G0W0@r2SCAN, with the vacuum from r2SCAN run on Tl3AsO4 (P63), (10-10) surface finished: one-shot GW electron affinity at the most stable facet = 2.43 eV, ionisation energy of the most stable surface (G₀W₀) = 6.65 eV